r2SCAN molecular dynamics predicts that the recoil ejection of O from the surface of OCH3-functionalized α-cristobalite SiO2(101) at 4.9 nm⁻² (kick along the outward normal to the O atom, which has 2 O-Si bonds to the surface and lies 3.31 Å below the highest atom, 1.63 nm² cell at 0 K, one trajectory after a recoil of 12.02 eV) has a local magnetic moment in the atomic spheres of the O at 75.94 fs of 1.53 μB, a local magnetic moment in the atomic spheres of the O at 96.94 fs of 1.55 μB, a local magnetic moment in the atomic spheres of the O at 119.44 fs of 1.56 μB and a local magnetic moment in the atomic spheres of the O at 140.44 fs of 1.56 μB.